DFT results

amorphous SiO2 with 4.1 OH groups/nm², Sn atom (in Br2Sn; bonded to 2 Br, and to 2 O of the surface) of the adsorbed product of the step O-H* + O-SnBr3* → (O)2SnBr2* + HBr (earlier: SnBr4 binds at O-H and loses Br as HBr), surface coverage 0.69 nm⁻² | PBEsol ΔSCF on r²SCAN+rVV10 geometries (remark: not checked against measurements; one small patch, and a learned potential made the glass; the surface is metastable, as it has a lower form; the product may have lower forms) | Sn 3d5/2 core-level shift with respect to Sn bound to 4 Br atoms in gaseous SnBr4 -0.22 eV
OH- and H-passivated Ge(100)-2×1 (one of each per dimer, OH lining one side of the row and H the other), Sn atom (in C6H18N3Sn; bonded to 3 N, and to O of the surface) of the adsorbed product of the step O-H* + Sn(NMe2)4 → O-Sn(NMe2)3* + HNMe2, surface coverage 0.78 nm⁻² | PBEsol ΔSCF on r²SCAN+rVV10 geometries (remark: not checked against measurements; the product may have lower forms; less sure, as electrons probably drifted into a level that the hole pulls down) | Sn 3d5/2 BE shift referenced to Sn bonded to 4 N in the free tetrakis(dimethylamino)tin molecule -0.34 eV
clean (110)-oriented InP surface, Sn atom (in C6H18N3Sn; bonded to 3 N) of reacted Sn(NMe2)4 (split into C6H18N3Sn (on In) and C2H6N (on P)), surface coverage 0.68 nm⁻² | HSE06 ΔSCF on r²SCAN+rVV10 geometries (remark: not checked against measurements; other products may be lower) | Sn 3d5/2 BE shift referenced to Sn bonded to 4 N in the free tetrakis(dimethylamino)tin molecule -0.99 eV
hydroxylated α-Al2O3(0001) slab carrying 15.3 bridging OH groups per square nanometer of surface, Sn atom (bonded to 2 Cl, and to O of the surface) of intact adsorbed SnCl2, surface coverage 0.73 nm⁻² | r²SCAN ΔSCF on r²SCAN+rVV10 geometries (remark: not checked against measurements) | Sn 3d5/2 core-level shift with respect to Sn bound to 2 Cl atoms in gaseous SnCl2 -3.34 eV | initial-state contribution to the Sn 3d5/2 core-level shift relative to Sn bonded to 2 Cl in gas-phase SnCl2 -2.19 eV | electronic relaxation part of the tin 3d5/2 XPS shift, referenced to Sn attached to 2 Cl in SnCl2 vapour -1.15 eV